First-principles data

* orthorhombic LiZn5F12 (space group Cmmm): HSE06 calculated E_g (one spin channel) 6.97 eV
* tetragonal K2FeP2O7 (space group P-42_1m): r²SCAN+U electron effective mass for density of states calculations 20 mₑ, N_C (300 K) 2.3e+21 cm^-3, gap to the next-higher conduction band in the same spin channel 0.22 eV, effective hole mass for density of states calculations 29 mₑ, N_v at 300 K 3.9e+21 cm^-3, energy offset ΔE to the next same-spin valence band 1.30 eV
* hexagonal AuCr2HS4 (space group P-6m2): r²SCAN shifted to the HSE06 gap n_∞ 2.79, electronic dielectric constant 7.81, n at 589 nm 3.07, double refraction at long wavelengths 0.278, birefringence value (Δn) at λ = 589 nm 0.306, direct optical absorption onset E_onset at 1 μm⁻¹ 2.96 eV
* orthorhombic Hf2Ga3 (space group Fdd2): r2SCAN CIELAB lightness L* 77, CIE a* 0.00, b* 3, C* (CIELAB color) 3
* orthorhombic Sc3AgAl (space group Cmcm): r2SCAN number of 3d electrons per scandium atom in filled states 1.8, normalized first moment of the occupied Sc 3d projected density of states about E_F -1.33 eV, number of 4d electrons per silver atom in filled states 9.7, normalized first moment of the occupied Ag 4d projected density of states about E_F -5.20 eV, number of 3p electrons per aluminum atom in filled states 2.9, normalized first moment of the occupied Al 3p projected density of states about E_F -1.98 eV
* monoclinic Li3Dy2ErS6 (space group C2/m): r²SCAN shifted to the HSE06 gap n_∞ 2.32, electronic dielectric constant 5.40, n at 589 nm 2.44, double refraction at long wavelengths 0.096, birefringence value (Δn) at λ = 589 nm 0.118, Abbe number 15
* cubic InIr4Te8 (space group F-43m): r²SCAN+rVV10 reflectance at 450 nm 38 %, reflectance at 550 nm 38 %, reflectance at 633 nm 40 %, reflectance at 650 nm 39 %
* tetragonal MoFeNiPt (space group I-4m2): r2SCAN E_form -0.1 eV/atom